First-principles data

We ran LAK on r2SCAN geometries on a Ga atom (bonded to 4 O; to 5 O without the defect; 2.75 Å from the defect) at interstitial H (charge +1; as a hydroxyl; nearest metals Zn at 2.2 Å, Ga at 2.4 Å, In at 2.7 Å, Ga at 2.8 Å and In at 2.9 Å) in a-InGaZnO4 (remark: such values missed their lab check; a learned potential made the glass) and found that its quadrupole coupling C_Q of ⁷¹Ga is -21.7 MHz.